ordered Ge0.5Si2.5N4 in F-43m, uniaxially strained by +1.6% along [111] / RS-DDH / theoretical lowest direct band-gap energy E_dir: 5.056 eV
BeCd3S2Te2 in Fmm2 / r²SCAN (remark: doubtful) / mean high-frequency relative permittivity: 6.648 / orientationally averaged refractive index in the long-wavelength limit: 2.578
Nb3TaC2As2 in P3m1 / PBEsol / lowest zone-center optical phonon frequency (negative if imaginary): 102.6 1/cm
Al4Cu2RuIr in P3m1 / r2SCAN+SOC / formation energy from the elements: -0.44 eV/atom
Fr6H2BrCl3 in Cm, biaxially strained by +1.5% in the (100) plane / HSE06 / volume: 44.5 Å3/atom
W3Ta in Pm-3n / LDA (remark: doubtful) / D(E) averaged from about 0.2 eV below to about 0.2 eV above EF: 0.667 states/eV per atom
VTi3Ta2C3 in P3m1 / r²SCAN / D(E) averaged from about 0.2 eV below to about 0.2 eV above EF: 0.732 states/eV per atom
Mg6Ga2N in Fm-3m / optPBE-vdW / D(E) averaged from about 0.4 eV below to about 0.4 eV above EF: 0.396 states/eV per atom / highest Γ-point phonon frequency of the simulation cell: 465.5 1/cm